First-principles data

At the r2SCAN level, an ultrathin sheet of hafnium diselenide (2L, θ = 180°, Se atop Se) shows an E_vac − E_CBM of 5.08 eV.

At the PBE+D3(BJ) level, an ultrathin sheet of Zn₂PI (remark: doubtful) shows an E_vac − E_CBM of 3.25 eV.

At the PBE level, an ultrathin sheet of PtSSe (2L, parallel, top-layer S over bottom-layer Se) (remark: doubtful) shows an E_vac − E_CBM of 4.05 eV.

At the HSE06 level, an ultrathin sheet of tungsten disulfide shows an E_vac − E_CBM of 3.82 eV.

At the r2SCAN+D3(BJ) level, an ultrathin sheet of Al₂SeS (bilayer, one layer rotated by 180°, Se directly above S) shows an E_vac − E_CBM of 3.95 eV.

According to PBEsol+D3(BJ), a sheet of GaSe has an E_vac − E_CBM of 3.86 eV.

At the PBE+D3(BJ) level, a sheet of PtSe2 (two layers, parallel, Se over Pt) shows an E_vac − E_CBM of 4.51 eV.

According to LDA, a sheet of Sb2SeTe2 (two layers, parallel, Se over Te) (remark: doubtful) has an E_vac − E_CBM of 4.11 eV.

At the HSEsol level, a sheet of GaS (two layers, turned 180°, S over S) shows an E_vac − E_CBM of 3.72 eV.

According to LDA, an ultrathin sheet of molybdenum ditelluride (two monolayers in the same orientation, tellurium above tellurium) has an E_vac − E_CBM of 3.96 eV.

At the LDA level, an ultrathin sheet of Bi₂SeTe₂ (2L, θ = 180°, Te atop Te) shows an E_vac − E_CBM of 4.79 eV.

At the PBE+D3(BJ) level, an ultrathin sheet of InGaSe₂ (bilayer, one layer rotated by 180°, Se directly above In) (remark: doubtful) shows an E_vac − E_CBM of 4.72 eV.